DFT results

r2SCAN with HSE06 band edges gives the V_O defect in BiTeO4 (C2) (4c (0.1, 0.3, 0.36)) (remark: further charges may be stable) an ε(2+/0) − Ev of 1.59 eV and an Ec − ε(2+/0) of 2.15 eV.
r2SCAN gives Nb2S3 (P21/m) a magnetic moment per atom of 0.03 Bohr magnetons per atom.